Simulation summary

DFT-r2SCAN predicts that Ca3Sc3Ge2TaO14 [P321] (on the lattice of Ca3Sc3Si2TaO14) has a calculated smallest direct gap of 4.878 eV.
GW (G0W0 from PBE) gives Hf2SnSiO8 [Imm2] a calculated smallest direct gap of 4.264 eV.
DFT-r2SCAN predicts that Zn7S5SeTe [R3m] has a calculated smallest direct gap of 0.731 eV.
QSGW gives HgAl2O4 [P-42m] a calculated smallest direct gap of 4.836 eV.
SCAN+rVV10 gives GaAsAl4N2P4 [Cm] a calculated smallest direct gap of 1.440 eV.
DFT-HSE06 gives BaZrO3 [I4/mcm] a calculated smallest direct gap of 4.812 eV and a median energy of the optical transitions of 9.909 eV. Experiment gives BaZrO3 (cubic perovskite, Pm-3m) a smallest direct gap of 5.3 eV (Gamma-Gamma).
HSE06@PBE predicts that GaAl2As3 [P3m1] (on the lattice of GaAl2P3) has a calculated smallest direct gap of 2.622 eV.
HSEsol predicts that Cu4ZnCdSn2S8 [C2] (-1% biaxial strain in the (001) plane) has a calculated smallest direct gap of 1.296 eV.